Q: What does HSE06-D3(BJ)//r²SCAN+rVV10 give for the etch step *OH + *OH → *O + H2O(g) (H2O forming from OH and a neighbouring OH; once the site has reacted with 2 HF) on bare (-111) surface of monoclinic ZrO<sub>2</sub> (surface unit cell of 1.33 nm²) (remark: not checked against measurements; a better way to the gas may need less; the initial surface may have a lower form)?
A: The overall activation energy with desorption included, taken as the largest climb from any state to a later one is 2.85 eV.

Q: What does rev-vdW-DF2//r²SCAN+rVV10 give for the etch step *Ga + *OH + HCl(g) + H2O(g) → *Ga-Cl + H2O(g) + H2O(g) (HCl turning OH into H2O, with H2O as the proton's relay) on hydroxylated β-Ga2O3(010), with 5.8 terminal OH and 5.8 bridging OH per nm² (1.37 nm² cell) (remark: not checked against measurements; a better way to the gas may need less; no saddle was found; the barrier from the intact adsorbed state is unknown)?
A: The effective barrier (largest energy rise from an earlier to a later state along the pathway, including desorption) is 1.81 eV.

Task: estimate the r²SCAN+rVV10 result for the ligand transfer F* + HCOOH → HCOO* + HF, which hands HCOO to a top Zr atom (originally bonded to 6 F) on (100) face of β-ZrF<sub>4</sub> (surface unit cell of 1.54 nm²) (remark: this method missed its lab check on barriers; the product has a lower form; the saddle may be that of another motion).
Answer: overall activation energy with desorption included, taken as the largest climb from any state to a later one 2.14 eV

Task: estimate the rev-vdW-DF2 result for inward N diffusion at the FM Ni(111) surface (4.2 nitrogen adatoms per square nanometer (2 per cell), all left on the surface but the most weakly bound, which moves from its best surface site to its best buried site no deeper than 2.15 Å) (remark: not checked against measurements; the saddle leads to a state with another adatom moved).
Answer: zero-point-exclusive overall barrier height 0.98 eV, barrier zero-point correction ΔZPE -0.03 eV and rate prefactor ν at 300 °C 8.8e+12 s⁻¹